| compound | space group | system | theory | remark | result |
|---|---|---|---|---|---|
| monoclinic HfO₂ | - | sulfur dopant on an oxygen site next to a strontium dopant on a hafnium site, charge -1, spin 1/2, on the O site with 3 Hf at a mean 2.08 Å, about C1 symmetry, nucleus: O with 3 Hf at 2.06 to 2.25 Å and 1 S at 2.33 Å, 2.33 Å from the atom with the most spin | DD-PBE0 on HSE06 geometries | this charge is never the stable one | isotropic part of the ¹⁷O hyperfine tensor -56.3 MHz; ¹⁷O anisotropic hfi parameter (A∥ − a)/2 -47.2 MHz; e²qQ/h for ¹⁷O -3.07 MHz; spin-up minus spin-down electron count in the atom's Voronoi cell 0.280 electrons |
| V_O near the SiO₂/polar-face 4H-SiC interface (model 3) | - | 0.8 Å deep in amorphous SiO₂ measured from interface 1, SiO₂ on the (0001) Si face of 4H-SiC | HISS | one site in one model; the same calculation in HSE06 missed its lab check | Et − Ev (+2/0), 4H-SiC 0.03 eV |
| chlorine interstitial (Cl_i) in a-In-Ga-Zn-O with In:Ga:Zn = 1:1:4 | - | at a site where it rests at charge -1 as a chloride ion, with Cl bonded to Zn at 2.43 Å, In at 2.57 Å, Zn at 2.77 Å, Fermi level at the conduction band minimum, against ½Cl2 | r²SCAN | a learned potential made the glass; not checked against measurements; one site in one model; includes a lasting rearrangement of the glass | E_form, charge state -1 -1.51 eV |
| CO₂ adsorbed on the clean Ta(110) surface | - | coverage 0.81 × 10¹⁴ cm⁻², molecular state | vdW-DF2 | the same calculation in r2SCAN+rVV10 missed its lab check; at best metastable, as a reacted form is lower in r2SCAN+rVV10 | adsorption energy E_ads (negative = exothermic) -1.73 eV |
| rhombohedral Bi₂Se₃ | - | cobalt dopant on a bismuth site | DD-RSH-CAM | this charge state isn't settled | nearest-neighbour Co–Se distance, charge state -1 2.63 Å; displacement of Co from the lattice site in charge state -1 0.09 Å |
| reaction Rh(CH2CHCHCH2)(Cp)* → Rh(cyclo[CCHCHCHCH])(CH2CHCHCH2)* + H* on Rh(211) precovered with 1.7 (Cp) per nm² | - | in-plane cell area 1.78 nm² | harmonic transition-state theory on RPBE//rev-vdW-DF2 | the layer rearranges into a higher form than its reference, and a lower one may exist; the search may have missed a lower arrangement of the layer; may be too fast, as any rise to the separated fragments isn't counted | log10 γ (reaction probability per gas-phase collision with the surface, no blocking by the layer, 300 °C) -13.5 |
| zincblende GaAs | No. 216 | tantalum dopant on a gallium site, lowest-energy configuration for each charge state | HSE | - | diagonal component of the isotropic elastic dipole tensor, P11 = P22 = P33 (charge state +2, EF at VBM, positive for lattice expansion) 5.4 eV |
| amorphous In-Ga-Zn oxide (In:Ga:Zn = 1:4:1) | - | Ga atom (neighbours O at 1.88, 1.89, 2.02 and 2.06 Å; H at 1.66 Å; nearest metal Zn at 3.04 Å; 1.66 Å from the defect) at interstitial H (charge -1; as H on metal; nearest metals Ga at 1.7 Å, Ga at 1.8 Å, Ga at 2.6 Å, Zn at 2.7 Å and In at 3.1 Å) | LAK ΔSCF on r2SCAN geometries | not checked against measurements; a learned potential made the glass; usually not the lowest form at this charge; without the cell's charged background, about 0.2 eV higher per unit of positive charge | Ga 2p core-level shift (CLS) from the mean Ga binding energy in the pristine film -0.01 eV |
| Ti diffusion along the (21-31) twin boundary in hcp Ru | - | - | RPBE | the same calculation in r2SCAN missed its lab check; may depend on the cell's width | Em(Ti_i) along [-12-1-3], interstitial or interstitialcy 1.26 eV; migration barrier of the Ti interstitial or interstitialcy (in the plane, perpendicular to [-12-1-3]) 1.44 eV |
| the reaction Al(CH3)3* → Al(CH3)2* + CH3* on Mo(110) precovered with 2.9 (CH3)3CN per nm² | - | 1.75 nm² cell | rev-vdW-DF2 | this method missed its lab check on clean surfaces' barriers; an adsorbed state may be short-lived | barrier height from the adsorbed reactant to the transition state 0.14 eV |
| the reaction AlH(CH3)2* → AlH(CH3)* + CH3* on Al/Ni-terminated NiAl(110) precovered with 3.0 (EtCp) per nm² | - | 1.64 nm² cell | harmonic transition-state theory on optB88-vdW//rev-vdW-DF2 | the same calculation in rev-vdW-DF2 missed its lab check on clean surfaces' barriers; the saddle has no imaginary mode on a rigid slab; any barrier to entering the layer is left out | log10 γ (reaction probability per gas-phase collision with the surface, no blocking by the layer, 300 °C) -0.8 |
| CH₃C(CH₂)O* dissociation to CH₃C(CH)O* + H* at the (110) surface of tungsten | - | - | RPBE//rev-vdW-DF2 | - | barrier height from the adsorbed reactant to the transition state 0.43 eV |